Computed values

- Ni2Cu3Al5 in P4/mmm, (110) surface, 4.2 Å film: DFT (PBE) average nearest-neighbour interatomic distance 2.510 Å, film thickness (nucleus to nucleus) 2.257 Å, smallest interatomic separation 2.461 Å
- cubic lutetium nitride(001) surface in Fm-3m, no. 225, film 9.5 angstroms in thickness: DFT (PBE) average nearest-neighbour interatomic distance 2.292 Å, film thickness (nucleus to nucleus) 7.003 Å, smallest interatomic separation 2.290 Å
- tetragonal MoTiN(100) surface in I-4m2, no. 119, film 4.2 angstroms in thickness: DFT (PBE) average nearest-neighbour interatomic distance 2.035 Å, film thickness (nucleus to nucleus) 2.901 Å, smallest interatomic separation 2.008 Å
- rhombohedral TaZrC2(11-20) surface in R-3m, no. 166, film 9.6 angstroms in thickness: DFT (PBEsol) average nearest-neighbour interatomic distance 2.170 Å, film thickness (nucleus to nucleus) 7.952 Å, smallest interatomic separation 2.063 Å
- monoclinic Sn2Ni3Sb2(001) surface in C2/m, no. 12, film 15.6 angstroms in thickness: DFT (PBE) average nearest-neighbour interatomic distance 2.594 Å, film thickness (nucleus to nucleus) 13.69 Å, smallest interatomic separation 2.475 Å
- Ruddlesden-Popper RuBa2O4(001) surface, film 20.0 angstroms in thickness: DFT (PBEsol) average nearest-neighbour interatomic distance 2.198 Å, film thickness (nucleus to nucleus) 17.41 Å, smallest interatomic separation 1.967 Å
- cubic platinum(110) surface in Fm-3m, no. 225, film 9.7 angstroms in thickness: DFT (PBEsol) average nearest-neighbour interatomic distance 2.674 Å, film thickness (nucleus to nucleus) 8.027 Å, smallest interatomic separation 2.660 Å
- orthorhombic CoScSi(010) surface in Pnma, no. 62, film 4.0 angstroms in thickness: DFT (PBEsol) average nearest-neighbour interatomic distance 2.290 Å, film thickness (nucleus to nucleus) 2.212 Å, smallest interatomic separation 2.199 Å